{"formula": "WCl6 adsorbed on the α-cristobalite SiO2 (101) surface (4.9 single silanols nm⁻²)", "case": "molecular adsorption, coverage 0.61 nm⁻²", "xc": "r2SCAN+rVV10", "substrate deformation energy E_def,sub [eV]": 0.05, "E_def(adsorbate) [eV]": 0.02, "interaction energy (E_int) of the distorted fragments, adsorbate and surface [eV]": -0.58, "non-local van der Waals contribution to the adsorption energy [eV]": -0.35}